Task: estimate the r2SCAN+rVV10 result for SbTe2 in C2/m.
Answer: calculated density 5.89 g/cc, energy above the lowest-energy combination of other phases 42 meV atom⁻¹ and energy of cohesion 2.67 eV per atom

Task: estimate the r2SCAN+U result for TaCu7LaBa16Te7O48 in Cmmm, no. 65.
Answer: compression modulus 121 GPa

Q: What does DFT-r2SCAN give for ZrScC in P4/nmm, no. 129 (remark: the magnetic order is undecided)?
A: The maximum on-site magnetic moment is 0.21 μ_B, the magnetisation μ_0M is 0.13 T, the spin polarization ratio at the Fermi energy (absolute value) is 28 % and the energy change from FM to the most stable non-FM ordering is 1 meV per magnetic atom.

Task: estimate the DFT-r2SCAN result for a (201) slab of UTh3C4 in Cmmm, no. 65 (remark: on (201), with the saddle 0.26 eV below the gas).
Answer: activation barrier E_a for dissociative adsorption of NH3(g) calculated with the r2SCAN functional 0.00 eV

Task: estimate the r2SCAN+U result for a (311) slab of spinel cobalt(II,III) oxide (remark: may be polar).
Answer: specific surface energy 2.45 J/m²

Q: What does DFT-r2SCAN give for Al3W in C2/m, no. 12?
A: The shear modulus μ is 100 GPa and the tensile modulus is 246 GPa.

Task: estimate the the study of a defect in HSE06 (on r2SCAN+rVV10's structures) result for Cl on S's site in Rb2Ge2S5 in C2/c.
Answer: HSE06 defect acceptor level above the VBM 2.06 eV, depth of the deepest CTL from the closest band edge (HSE06 hybrid functional) 1.52 eV and dopant donor level below the CBM (HSE06) 1.52 eV

Experiment gives GeS (Pnma) a cohesive energy of 715 kJ/mol (heats of formation). Experiment gives GeS (amorphous) a density of 3.31 g/cm³ (freshly precipitated powder).
Q: What does r2SCAN+rVV10 give for GeS in P21/m?
A: The calculated density is 4.17 g/cc and the energy of cohesion is 3.83 eV per atom.